Calculated properties

Calculations on an O atom (bonded to 2 In and 1 Ga; 3.19 Å from the defect) at an O vacancy (charge +2; the missing O was bonded to 2 In, 1 Ga and 1 Zn; nearest metals In at 2.3 Å, Zn at 2.5 Å, In at 3.0 Å, Ga at 3.3 Å and Ga at 3.4 Å) in amorphous InGaZnO4 (cooled at 270 K/ps) with LAK on r2SCAN geometries (remark: such values missed their lab check; a learned potential made the glass; includes a lasting rearrangement of the glass) yield a quadrupole coupling C_Q of ¹⁷O of 5.40 MHz. Calculations on an O atom (bonded to 3 In; 3.82 Å from the defect) at interstitial H (charge -1; as a hydroxyl; nearest metals In at 2.6 Å, In at 2.7 Å, In at 3.0 Å, In at 3.1 Å and In at 3.2 Å) in non-crystalline In2O3 with HSE06 on r2SCAN geometries (remark: such values missed their lab check; a learned potential made the glass; it may ionize in a larger cell; metals trap two of the electrons, and in HSE06 such forms are almost never as stable as charge +1; includes a lasting rearrangement of the glass) yield a quadrupole coupling C_Q of ¹⁷O of 5.25 MHz. Calculations on an O atom (neighbours Zn at 1.93 Å (which has 4 O), Ga at 1.96 Å (4 O), In at 2.14 Å (5 O), In at 2.58 Å (6 O); 2.04 Å from the defect) at an O vacancy holding one H (charge -1; as H on metal; the missing O was bonded to 1 In, 2 Ga and 1 Zn; nearest metals Ga at 1.8 Å, In at 2.0 Å, In at 2.2 Å, Zn at 2.5 Å and In at 3.2 Å) in amorphous oxide with a metal composition of In:Ga:Zn = 1:2:1 with r2SCAN meta-GGA (remark: such values missed their lab check; a learned potential made the glass; the structure isn't a minimum in HSE06; metals trap two of the electrons, and in HSE06 such forms are almost never as stable as charge +1) yield a quadrupole coupling C_Q of ¹⁷O of 3.63 MHz and a field-gradient asymmetry η of 0.62. Calculations on an O atom (bonded to 2 In and 1 Ga at 1.88 to 2.07 Å) in amorphous oxide with a metal composition of In:Ga:Zn = 1:1:2 (defect-free, quenched sample 3) with r2SCAN with semicore states (remark: such values missed their lab check; a learned potential made the glass) yield a quadrupole coupling C_Q of ¹⁷O of 4.21 MHz. With r2SCAN meta-GGA, we obtain for an O atom (bonded to 1 In and 2 Ga; to 3 Ga without the defect; 3.03 Å from the defect) at interstitial H (charge +1; as a hydroxyl; nearest metals Ga at 2.4 Å, In at 2.7 Å, In at 2.8 Å, Ga at 3.1 Å and Ga at 3.3 Å) in amorphous In-Ga-O with In:Ga = 1:1 (remark: such values missed their lab check; a learned potential made the glass) a quadrupole coupling C_Q of ¹⁷O of 3.23 MHz and a field-gradient asymmetry η of 0.58. Calculations on an O atom (bonded to 2 In and 1 Ga; 1.52 Å from the defect) at interstitial H (charge -1; as a hydroxyl; nearest metals In at 2.6 Å, In at 2.6 Å, Zn at 2.7 Å, In at 2.8 Å and In at 2.8 Å) in amorphous In-Ga-Zn oxide (In:Ga:Zn = 4:1:1) with LAK on r2SCAN geometries (remark: such values missed their lab check; a learned potential made the glass; metals trap two of the electrons, and in HSE06 such forms are almost never as stable as charge +1) yield a quadrupole coupling C_Q of ¹⁷O of 3.31 MHz. With HSE06 on r2SCAN geometries, we obtain for an O atom (bonded to 3 Ga; 3.14 Å from the defect) at an O vacancy (charge +2; the missing O was bonded to 1 In and 2 Ga; nearest metals Ga at 2.6 Å, In at 2.7 Å, Ga at 3.1 Å, Ga at 3.3 Å and Zn at 3.4 Å) in amorphous oxide with a metal composition of In:Ga:Zn = 1:4:1 (remark: such values missed their lab check; a learned potential made the glass; includes a lasting rearrangement of the glass) a quadrupole coupling C_Q of ¹⁷O of 6.80 MHz. With r2SCAN meta-GGA, we obtain for an O atom (bonded to 2 Ga and 2 Zn at 1.86 to 2.11 Å) in amorphous Ga-Zn-O with Ga:Zn = 2:1 (defect-free, quenched sample 2) (remark: such values missed their lab check; a learned potential made the glass) a quadrupole coupling C_Q of ¹⁷O of 3.51 MHz and a field-gradient asymmetry η of 0.43. With HSE06 on r2SCAN geometries, we obtain for an O atom (bonded to 3 In and 1 Ga; 2.78 Å from the defect) at an O vacancy holding one H (charge -1; as H on metal; the missing O was bonded to 2 In and 1 Ga; nearest metals Ga at 1.7 Å, In at 2.1 Å, Zn at 2.7 Å, In at 3.4 Å and Zn at 3.5 Å) in amorphous In-Ga-Zn oxide (In:Ga:Zn = 4:2:3) (remark: such values missed their lab check; a learned potential made the glass; it may ionize in a larger cell; metals trap two of the electrons, and in HSE06 such forms are almost never as stable as charge +1; includes a lasting rearrangement of the glass) a quadrupole coupling C_Q of ¹⁷O of -2.23 MHz. Calculations on an O atom (bonded to 3 In and 1 Ga; 3.16 Å from the defect) at an O vacancy (charge 0; the missing O was bonded to 2 In and 1 Ga; nearest metals In at 1.5 Å, In at 1.8 Å, Ga at 1.9 Å, Ga at 3.5 Å and In at 3.6 Å) in amorphous In-Ga oxide (In:Ga = 2:1) with r2SCAN meta-GGA (remark: such values missed their lab check; a learned potential made the glass) yield a quadrupole coupling C_Q of ¹⁷O of 1.22 MHz and a field-gradient asymmetry η of 0.46. With HSE06 on r2SCAN geometries, we obtain for an O atom (bonded to 3 In and 1 Ga; 2.91 Å from the defect) at interstitial H (charge -1; as a hydroxyl; nearest metals Zn at 2.4 Å, Ga at 2.9 Å, In at 2.9 Å, In at 2.9 Å and In at 3.0 Å) in amorphous oxide with a metal composition of In:Ga:Zn = 2:1:1 (remark: such values missed their lab check; a learned potential made the glass; it may ionize in a larger cell; metals trap two of the electrons, and in HSE06 such forms are almost never as stable as charge +1) a quadrupole coupling C_Q of ¹⁷O of 1.95 MHz. With LAK on r2SCAN geometries, we obtain for an O atom (bonded to 2 Ga and 1 Zn at 1.80 to 1.92 Å) in amorphous oxide with a metal composition of In:Ga:Zn = 1:3:2 (defect-free, quenched sample 2) (remark: such values missed their lab check; a learned potential made the glass) a quadrupole coupling C_Q of ¹⁷O of 5.04 MHz. Calculations on an O atom (bonded to 1 In, 1 Ga and 2 Zn; 3.05 Å from the defect) at interstitial H (charge -1; as H on metal; nearest metals Zn at 1.7 Å, Zn at 1.7 Å, In at 2.8 Å, Ga at 3.0 Å and Zn at 3.4 Å) in amorphous oxide with a metal composition of In:Ga:Zn = 1:1:4 with r2SCAN meta-GGA (remark: such values missed their lab check; a learned potential made the glass; usually not the lowest form at this charge) yield a quadrupole coupling C_Q of ¹⁷O of 1.90 MHz and a field-gradient asymmetry η of 0.53. Calculations on an O atom (bonded to 2 In, 1 Ga and 1 Zn at 1.95 to 2.26 Å) in amorphous In-Ga-Zn oxide (In:Ga:Zn = 2:1:2) (defect-free, quenched sample 3) with LAK on r2SCAN geometries (remark: such values missed their lab check; a learned potential made the glass) yield a quadrupole coupling C_Q of ¹⁷O of 2.32 MHz. Calculations on an O atom (bonded to 2 In and 2 Zn; 2.69 Å from the defect) at an O vacancy holding one H (charge -1; as H on metal; the missing O was bonded to 3 In and 1 Zn; nearest metals Zn at 1.7 Å, In at 2.1 Å, In at 2.4 Å, In at 2.5 Å and In at 3.5 Å) in amorphous oxide with a metal composition of In:Ga:Zn = 3:1:2 with HSE06 on r2SCAN geometries (remark: such values missed their lab check; a learned potential made the glass; it may ionize in a larger cell; metals trap two of the electrons, and in HSE06 such forms are almost never as stable as charge +1) yield a quadrupole coupling C_Q of ¹⁷O of 4.60 MHz. With HSE06 on r2SCAN geometries, we obtain for an O atom (bonded to 2 Ga and 1 Zn; 3.41 Å from the defect) at an O vacancy holding one H (charge -1; as H on metal; the missing O was bonded to 1 In, 1 Ga and 1 Zn; nearest metals Ga at 2.1 Å, Zn at 2.3 Å, Zn at 3.1 Å, In at 3.4 Å and Zn at 3.5 Å) in amorphous In-Ga-Zn oxide (In:Ga:Zn = 1:3:6) (remark: such values missed their lab check; a learned potential made the glass; it may ionize in a larger cell; metals trap two of the electrons, and in HSE06 such forms are almost never as stable as charge +1) a quadrupole coupling C_Q of ¹⁷O of 5.25 MHz. With HSE06 on r2SCAN geometries, we obtain for an O atom (bonded to 1 Ga and 2 Zn; 2.57 Å from the defect) at an O vacancy (charge 0; the missing O was bonded to 2 Ga and 2 Zn; nearest metals Ga at 1.4 Å, Ga at 1.6 Å, Zn at 2.3 Å, Zn at 2.8 Å and Zn at 2.9 Å) in amorphous Ga-Zn-O with Ga:Zn = 1:1 (remark: such values missed their lab check; a learned potential made the glass) a quadrupole coupling C_Q of ¹⁷O of 5.63 MHz. With r2SCAN meta-GGA, we obtain for an O atom (bonded to 1 In and 2 Ga; 2.65 Å from the defect) at an O vacancy holding one H (charge -1; as H on metal; the missing O was bonded to 2 In and 2 Ga; nearest metals Ga at 1.9 Å, Ga at 2.4 Å, In at 2.5 Å, In at 2.6 Å and In at 2.7 Å) in amorphous In-Ga-O with In:Ga = 1:2 (remark: such values missed their lab check; a learned potential made the glass; metals trap two of the electrons, and in HSE06 such forms are almost never as stable as charge +1) a quadrupole coupling C_Q of ¹⁷O of 5.55 MHz and a field-gradient asymmetry η of 0.25. Calculations on an O atom (bonded to 1 In and 2 Ga; 3.76 Å from the defect) at interstitial H (charge +1; as a hydroxyl; nearest metals Ga at 2.4 Å, Ga at 2.5 Å, In at 2.7 Å, Ga at 2.8 Å and Ga at 3.0 Å) in amorphous In-Ga oxide (In:Ga = 1:5) with r2SCAN meta-GGA (remark: such values missed their lab check; a learned potential made the glass) yield a quadrupole coupling C_Q of ¹⁷O of 4.00 MHz and a field-gradient asymmetry η of 0.41. Calculations on an O atom (bonded to 3 Zn; 4.00 Å from the defect) at an O vacancy holding two H (charge +2; as one H on metal and a hydroxyl; the missing O was bonded to 1 In and 3 Zn; nearest metals Zn at 1.7 Å, Zn at 2.2 Å, Zn at 2.2 Å, In at 2.5 Å and Zn at 3.0 Å) in amorphous In-Ga-Zn oxide (In:Ga:Zn = 2:1:3) with r2SCAN meta-GGA (remark: such values missed their lab check; a learned potential made the glass) yield a quadrupole coupling C_Q of ¹⁷O of -2.03 MHz and a field-gradient asymmetry η of 0.72. With r2SCAN meta-GGA, we obtain for an O atom (bonded to 4 In at 2.12 to 2.35 Å) in amorphous In-Zn-O with In:Zn = 5:1 (defect-free, quenched sample 2) (remark: such values missed their lab check; a learned potential made the glass) a quadrupole coupling C_Q of ¹⁷O of 2.52 MHz and a field-gradient asymmetry η of 0.40. With HSE06 on r2SCAN geometries, we obtain for an O atom (bonded to 3 In at 2.03 to 2.19 Å) in amorphous oxide with a metal composition of In:Ga:Zn = 10:1:1 (defect-free, quenched sample 3) (remark: such values missed their lab check; a learned potential made the glass) a quadrupole coupling C_Q of ¹⁷O of 3.64 MHz. Calculations on an O atom (bonded to 2 In, 1 Ga and 1 Zn; 2.53 Å from the defect) at an O vacancy holding one H (charge -1; as H on metal; the missing O was bonded to 2 In and 2 Ga; nearest metals In at 2.0 Å, In at 2.3 Å, Ga at 2.3 Å, Ga at 2.3 Å and In at 2.9 Å) in amorphous oxide with a metal composition of In:Ga:Zn = 3:2:1 with HSE06 on r2SCAN geometries (remark: such values missed their lab check; a learned potential made the glass; it may ionize in a larger cell; metals trap two of the electrons, and in HSE06 such forms are almost never as stable as charge +1) yield a quadrupole coupling C_Q of ¹⁷O of 2.43 MHz. Calculations on an O atom (bonded to 1 Ga and 3 Zn; 3.28 Å from the defect) at an O vacancy (charge 0; the missing O was bonded to 1 Ga and 2 Zn; nearest metals Ga at 1.6 Å, Zn at 1.7 Å, Zn at 1.8 Å, In at 3.0 Å and Ga at 3.4 Å) in amorphous oxide with a metal composition of In:Ga:Zn = 5:1:3 with r2SCAN meta-GGA (remark: such values missed their lab check; a learned potential made the glass) yield a quadrupole coupling C_Q of ¹⁷O of -1.61 MHz and a field-gradient asymmetry η of 0.71. Calculations on an O atom (bonded to 1 In, 1 Ga and 2 Zn at 1.96 to 2.11 Å) in amorphous oxide with a metal composition of In:Ga:Zn = 2:2:1 (defect-free, quenched sample 7) with HSE06 on r2SCAN geometries (remark: such values missed their lab check; a learned potential made the glass) yield a quadrupole coupling C_Q of ¹⁷O of -1.59 MHz. With HSE06 on r2SCAN geometries, we obtain for an O atom (bonded to 3 In; 1.91 Å from the defect) at an O vacancy holding two H (charge +2; as one H on metal and a hydroxyl; the missing O was bonded to 3 In; nearest metals In at 1.8 Å, In at 2.2 Å, In at 2.3 Å, In at 3.7 Å and In at 3.7 Å) in amorphous In-Ga oxide (In:Ga = 3:1) (remark: such values missed their lab check; a learned potential made the glass) a quadrupole coupling C_Q of ¹⁷O of 5.14 MHz. Calculations on an O atom (bonded to 3 Ga; 3.30 Å from the defect) at an O vacancy (charge 0; the missing O was bonded to 3 Ga; nearest metals Ga at 1.3 Å, Ga at 1.7 Å, Ga at 3.0 Å, Ga at 3.2 Å and Ga at 3.3 Å) in non-crystalline Ga2O3 with HSE06 on r2SCAN geometries (remark: such values missed their lab check; a learned potential made the glass; includes a lasting rearrangement of the glass) yield a quadrupole coupling C_Q of ¹⁷O of 5.09 MHz.